| Formula | Symmetry | System | Theory | Remark | Result |
|---|---|---|---|---|---|
| transition state for gas-phase ligand exchange between In(CH3)3 and SiH(CH3)3 to give InH(CH3)2 and Si(CH3)4 | - | S = 0 pathway | ωB97X-D3(BJ) | - | distance between the In and C atoms of the bond being broken 2.32 Å; order of the breaking indium-carbon bond from Mayer analysis 0.55; distance between the Si and H atoms of the bond being broken 1.73 Å; order of the breaking silicon-hydrogen bond from Mayer analysis 0.49; distance between the In and H atoms of the bond being made 1.85 Å; Mayer bond order between the bond-forming In and H atoms 0.41 |
| hydrolysis of the Si–Si bond in the SiGe cluster model SiH2(OH)-Si(GeH3)3 in aqueous solution | - | adduct-free direct route in pure H₂O, 3 explicit waters in addition to the reactants | ωB97M-V/SMD//B3LYP-D4 | this method missed its lab check | gas-phase electronic component of the free-energy barrier at 25 °C 57.6 kJ/mol; continuum solvation contribution to the Gibbs energy of activation at 25 °C -25.5 kJ/mol; vibrational zero-point term in the activation Gibbs energy at T = 25 °C 5.1 kJ/mol; thermal enthalpy component of the free energy barrier at 25 °C -4.7 kJ/mol; entropic contribution (−TΔS‡) to the Gibbs free energy of activation at 25 °C 56.7 kJ/mol |
| methyl-terminated OSG (SiCOH) with Me/Si = 1.0 (Si22C22O33H66 cell) | - | reaction Si-O + HBr → Si-Br + H-O of one molecule with one Si-O bond, 3-bond average, typical sites | r2SCAN+rVV10 | this method missed its lab check on reaction energies; the glass is a bond-switching model | reaction energy ΔE referenced to the isolated molecule and the bare glass, negative if favorable 0.44 eV |
| CH3CH2CH3* on tetragonal MoSi2(110) (Mo/Si termination) | - | - | optB88-vdW//rev-vdW-DF2 | the same calculation in rev-vdW-DF2 missed its lab check on binding energies | harmonic Gibbs free energy of adsorption at 10 Pa and 200 °C 0.54 eV; harmonic Gibbs free energy of adsorption at 10 Pa and 300 °C 0.76 eV; harmonic Gibbs free energy of adsorption at 10 Pa and 400 °C 0.98 eV |
| the reaction NH3* + Cl* → NH2* + HCl* on Mo(110) | - | - | optB88-vdW//rev-vdW-DF2 | not checked against measurements | reaction energy with each species adsorbed separately 1.65 eV |
| amorphous Ga2O3 | - | O atom (of a hydroxyl; neighbours Ga at 1.84 Å (which has 4 O), Ga at 1.87 Å (5 O); H at 1.006 Å; 1.01 Å from the defect) at interstitial H (charge +1; as a hydroxyl; nearest metals Ga at 2.3 Å, Ga at 2.4 Å, Ga at 2.4 Å, Ga at 2.8 Å and Ga at 3.0 Å) | LAK ΔSCF on r2SCAN geometries | a learned potential made the glass; without the cell's charged background, about 0.2 eV higher per unit of positive charge | core-electron binding energy shift ΔCEBE of O 1s from the O mean in the defect-free film 1.51 eV |
| Si2ON2 | Cmc21 | Pb on Si's site | r2SCAN with HSE06 band edges | spin-orbit coupling matters here, and is left out; a charge may not be stable; an unsure finite-size correction; the carriers may be the host's own; the host's gap may be too narrow | (2−/4−) charge transition level above the VBM 6.47 eV; (2−/4−) charge transition level below the CBM 0.15 eV |
| aqueous half-reaction [Sn(OH)3(H2O)3]⁺ + 2 H⁺ + 2 e⁻ ⇌ [Sn(OH)(H2O)3]⁺ + 2 H2O | - | - | ωB97M-V/SMD//B3LYP-D4 with 12 explicit outer waters plus a DLPNO-CCSD(T) correction found without them | the method's mean absolute error on like measurements is 0.09 V; a structure keeps a stray imaginary mode | E°_red (vs. SHE) 0.07 V |
| C–O bond scission in cyclo[CH(O)CHCHCHCH]* to give C5H5* and O* on Ru(10-15) | - | - | harmonic transition-state theory on rev-vdW-DF2 | this method missed its lab check on barriers | log10(k_f/s⁻¹) at 200 °C 11.2; log10(k_f/s⁻¹) at 300 °C 11.5; log10(k_f/s⁻¹) at 400 °C 11.7; log10 of the reverse rate constant in s⁻¹ at 300 °C, per site at unit coverages -2.3 |
| ruthenium aluminide (RuAl) | Pm-3m, no. 221 | vacancy-mediated Ru self-diffusion jump, hop length 2.98 Å, hop vector (1, 0, 0) in units of the lattice vectors a, b, c | r2SCAN + a wind-force scattering model | this method missed its lab check; its sign is often wrong in transition metals | electron-wind parameter K = ρZ_wind for I ∥ jump vector, counted negative when the wind drives the atom along the electron flow -137 μΩ·cm |
| tetragonal P4mm PbTiO3(001) ferroelectric capacitor with Pt(001) electrodes under short-circuit boundary conditions | - | 13 cation planes thick, ending in TiO2, fcc Pt strained to fit the film, abrupt single-domain model, planes counted from the interface that the polarization points away from | r2SCAN+rVV10 | not checked against measurements | electronic density of states D(E_F) in cation layer 7 6.1e-05 per eV per cation; electronic density of states D(E_F) in cation layer 8 1.4e-05 per eV per cation; electronic density of states D(E_F) in cation layer 9 0.00097 per eV per cation; electronic density of states D(E_F) in cation layer 10 0.00073 per eV per cation; electronic density of states D(E_F) in cation layer 11 0.024 per eV per cation; electronic density of states D(E_F) in cation layer 12 0.045 per eV per cation |
| polar orthorhombic (Pca21) Hf0.5Zr0.5O2 with Al on 6.25% of the cation sites, compensating vacancies on 1.56% of the O sites and uncompensated vacancies on 3.12% of the O sites | - | stress-free, one quasi-random Hf15Zr15Al2O61 cell, uniform polarization reversal with oxygen crossing the cation planes, through Pbcm | DFT (LDA) | not checked against measurements | ferroelectric switching energy barrier 133.3 meV per formula unit; energy of the switched state relative to the initial state, with the dopant sites unchanged 37.2 meV per formula unit; c-axis spontaneous polarization, half the polarization change on switching 69.2 μC cm⁻² |
| H adsorbed on clean diamond C(100)-2×1 with unbuckled dimers, 19.8 atoms/nm² | - | in-plane supercell area: 1.01 nm2 | RPBE//r2SCAN+rVV10 | a rebuilt layer, which a real surface needn't reach; r2SCAN+rVV10 missed its lab check on level shifts; r2SCAN+rVV10's magnetism here may be an artefact | vacuum level offset between the modified and unmodified surfaces (modified minus unmodified), referenced to the bulk-like region of the slab -2.72 eV |
| the reaction SiCl2SiCl3* → SiCl3* + SiCl2* on Si-terminated ZrSi2(021) (axes c < a < b) | - | - | harmonic transition-state theory on rev-vdW-DF2 | this method missed its lab check on barriers | log10(k_f/s⁻¹) at 200 °C 5.1; log10(k_f/s⁻¹) at 300 °C 6.4; log10(k_f/s⁻¹) at 400 °C 7.4; log10 of the reverse rate constant in s⁻¹ at 300 °C, per site at unit coverages -0.7 |
| a-SiO2/a-InGaZnO4 stack | - | Ga atom (bonded to 3 O at 1.82 to 1.94 Å and 1 In at 2.59 Å; 1.5 Å from the defect's centre; 2.4 Å into the amorphous InGaZnO4 from the interface) at an O vacancy (charge 0; 1.3 Å into the amorphous InGaZnO4 from the interface) in a stack | DFT-HSE06 | one small model of the interface; includes a wider rearrangement of the stack | q_IAO(Ga) in the ground state 0.68 e |
| (101)-oriented alpha-cristobalite SiO2 with 4.9 surface NH2 sites per nm² | - | band of the antisymmetric C-H stretch of CH3 bonded to N (the higher in wavenumber of 2 such; 2 modes per cell) at the reacting site after the step N-H* + Hf(NEtMe)4 → N-Hf(NEtMe)3* + HNEtMe, slab model with a cell area of 1.6 nm² | DFT-PBEsol | such values missed their lab check in r2SCAN+rVV10; one of several forms of this termination; the product may have lower forms | harmonic vibrational frequency (intensity-weighted average) 2992 cm-1 |
| I substituting for one Pd atom in the first layer of the Pd(111) surface | - | I relaxes off the site | RPBE on rescaled rev-vdW-DF2 geometries | the same calculation in rev-vdW-DF2 missed its lab check on pure metals | energy to replace one palladium atom with iodine, referred to gaseous HI less half a molecule of H2 and to solid palladium -0.77 eV; segregation energy relative to the equivalent site 4.5 Å below the surface (negative if this site is favored) -1.60 eV |
| a-Al2O3/a-InGaZnO4 stack | - | Al atom (bonded to 4 O at 1.76 to 1.81 Å; 3.1 Å from the defect's centre; 1.2 Å into the amorphous Al2O3 from the interface) at an O vacancy (charge 0; 2.0 Å into the amorphous Al2O3 from the interface) in a stack | r2SCAN ΔSCF on HSE06 geometries | atoms' shifts narrowly missed their lab check; one small model of the interface; includes a wider rearrangement of the stack; the frozen core made Al's shifts 12% off in test molecules; not converged with the cell's size | Al 2p BE shift vs. the same atom without the defect 0.50 eV |
| Hf0.5Zr0.5O2 (polar orthorhombic Pca2₁) doped with Ba on 3.12% of the cation sublattice and charge-balanced by vacancies on 1.56% of O sites | - | (111) layer strained biaxially by +1%, random alloy modelled by a single Zr16Hf15BaO63 SQS, no domain walls, long axis as 1 and polarization direction as 3, fluorite taken as the nonpolar reference | DFT (LDA) | not checked against measurements | elastic modulus C44 86 GPa; elastic modulus C55 84 GPa; elastic modulus C66 116 GPa |
| a-InGaO (In:Ga = 3:1) | - | Ga atom (bonded to 4 O; 2.66 Å from the defect) at an O vacancy holding one H (charge +1; as H on metal; the missing O was bonded to 1 In and 2 Ga; nearest metals Ga at 1.7 Å, In at 2.2 Å, Ga at 2.4 Å, Ga at 2.7 Å and Ga at 3.5 Å) | HSE06 on r2SCAN geometries | such values missed their lab check; a learned potential made the glass | ⁷¹Ga quadrupole coupling constant (C_Q) -9.0 MHz |
| SiCl2OCH(CH2N(CH3)2)(CH3) adsorbed on Ni/Si-terminated NiSi(010) (axes b < a < c) | - | - | rev-vdW-DF2 | this method missed its lab check; the surface itself rearranges | formation energy (against CH4(g), NH3(g), H2O(g), SiH4(g), HCl(g) and H2(g)) -0.27 eV |
| gas-phase ion-pair formation e⁻ + Bi(OMe) → Bi⁺ + OCH3⁻ + e⁻ | - | - | ωB97M-V//ωB97X-D3(BJ) | not checked against measurements; an atom's spin-orbit lowering may be too small | thermodynamic threshold (T = 0 K) 7.92 eV |
| a-InGaO (In:Ga = 1:1) | - | In atom (bonded to 5 O; 2.94 Å from the defect) at interstitial H (charge -1; as a hydroxyl; nearest metals Ga at 2.4 Å, Ga at 2.4 Å, Ga at 2.6 Å, In at 2.9 Å and In at 3.1 Å) | DFT-r2SCAN | not checked against measurements; a learned potential made the glass; it may ionize in a larger cell; metals trap two of the electrons, and in HSE06 such forms are almost never as stable as charge +1; includes a lasting rearrangement of the glass; without the cell's charged background, about 0.2 eV higher per unit of positive charge; with the core hole its sign may differ | initial-state indium 1s core-electron binding energy minus its mean value in the film without defects 0.41 eV; In 1s binding energy shift in the initial-state approximation, relative to the same atom without the defect 0.22 eV |
| perovskite SrTiO3:Ba (3 Ba_Sr per 8 f.u.) | - | Cm structure, one quasi-random supercell, no external stress, pseudo-cubic axes a, b, c from shortest to longest | DFT-PBEsol | the same calculation in PBEsol on the r2SCAN+rVV10 structure missed its lab check | high-frequency dielectric constant along a 6.18; high-frequency dielectric constant along b 6.12; ε_∞ along c 6.12 |